Task: estimate the HSE06 hybrid DFT result for the (100) surface of Cs2NbCl4I2 (space group I4/mmm) (11.6 Å film).
Answer: work function 4.49 eV

Q: What does HSE06 hybrid DFT give for a substitutional palladium impurity at the gold site in Zr₂AuAl₂ (space group No. 12) (25% Pd doping)?
A: The near-Fermi-level density of states (DOS, window half-width ≈ 0.4 eV) is 0.446 states/eV per atom.

Task: estimate the DFT (PBEsol) result for HfVSi₂O₇ (space group No. 5).
Answer: largest atomic spin magnetic moment 2.284 Bohr magnetons

Q: What does DFT-LDA give for neutral antisite indium on the scandium sublattice (site 3 of 3) in Sc₃InN₄ (space group No. 65) (32-site supercell, all Δμ = 0 relative to the elemental phases) (remark: doubtful: it includes the strain energy of another functional's geometry)?
A: The energy of formation is 4.69 eV.

Task: estimate the DFT (PBEsol) result for a neutral yttrium interstitial in Y₆NiSb₂ (space group No. 189) (27-site supercell, all Δμ = 0 relative to the elemental phases).
Answer: energy of formation 1.90 eV

Task: estimate the vdW-DF-cx result for a neutral mercury interstitial in CdHg₃Zn₂Te₆ (space group No. 6) (24-site supercell, all Δμ = 0 relative to the elemental phases) (remark: doubtful: it includes the strain energy of another functional's geometry).
Answer: energy of formation 1.66 eV

Task: estimate the r2SCAN meta-GGA result for the neutral platinum vacancy (next to 6 Fe, 2 Ni and 4 Pt) in Fe₂CoPt₅Ni₂ (space group No. 10) (40-site supercell, all Δμ = 0 relative to the elemental phases).
Answer: energy of formation 1.97 eV

Task: estimate the DFT-LDA result for Bi substituting for Zr in Sr2ZrPbO6 (space group P21/c) (1 in 4) (remark: doubtful: it includes the strain energy of another functional's geometry).
Answer: substitution energy 7.99 eV

Task: estimate the DFT (PBEsol) result for YScAl₂O₆ (space group No. 31).
Answer: mean clamped-ion dielectric constant 4.300 and zero-frequency electronic refractive index (directional average) 2.074

Task: estimate the DFT-LDA result for BaSn₅Te₆ (space group No. 12).
Answer: direction-averaged hole mass mh (harmonic mean) 0.118 m_e

Task: estimate the DFT (PBEsol) result for the (11-20) surface of Pb2CdSn2S5 (space group R-3m) (4.1 Å film).
Answer: conduction band minimum below the vacuum level 3.26 eV

Task: estimate the r2SCAN meta-GGA result for Pt₅Ag₄ (space group No. 139).
Answer: volume 16.0 Å^3/atom